Simulation summary

Ag$_2$CO$_3$ (silver carbonate) (P2$_1$/m), ε_[100] = -1.5%, uniaxial by DFT-r2SCAN → ΔE vs. the undeformed cell 0.526 meV atom⁻¹, axial stress under uniaxial loading (tensile positive) -0.644 GPa
Ti$_2$ZrHfO$_8$ (Cm), (001)-plane biaxial strain: -2.4%, cell clamped out of plane by DFT-PBEsol → ΔE vs. the undeformed cell 18.23 meV atom⁻¹, average in-plane stress (tensile positive) -9.411 GPa, harmonic mean of the directional hole effective masses 2.117 m₀
Sc$_5$RbTe$_8$ (C2/m), ε_[100] = -2%, uniaxial by DFT-PBEsol → ΔE vs. the undeformed cell 1.710 meV atom⁻¹, axial stress under uniaxial loading (tensile positive) -0.876 GPa
AlGaPAs (Pmm2), biaxial ε$_∥$ = -1%, (001) plane by PET-MAD-S 1.6 (machine-learned potential) → ΔE vs. the undeformed cell 1.619 meV atom⁻¹, average in-plane stress (tensile positive) -1.196 GPa
Rb2Na2Pb4SbAs3 (Cm), +2% biaxial strain in the (001) plane, other dimensions held by SevenNet-l3i5 (machine-learned potential) → ΔE vs. the undeformed cell 3.483 meV atom⁻¹, average in-plane stress (tensile positive) 0.742 GPa
NaLiV2Se3S (C2/m), +3% biaxial strain in the (001) plane, other dimensions held by DFT-PBEsol → ΔE vs. the undeformed cell 14.99 meV atom⁻¹, average in-plane stress (tensile positive) 4.409 GPa
AlCd$_4$Hf$_5$ (P4/mmm), biaxial ε$_∥$ = +1.5%, (001) plane by PET-MAD-S 1.6 (machine-learned potential) → ΔE vs. the undeformed cell 4.676 meV atom⁻¹, average in-plane stress (tensile positive) 2.385 GPa
GaZr$_3$N (Cmcm), [001] axis strained by +2%, remaining dimensions unchanged by PET-OMAD-S (machine-learned potential) → ΔE vs. the undeformed cell 4.936 meV atom⁻¹, axial stress under uniaxial loading (tensile positive) 4.630 GPa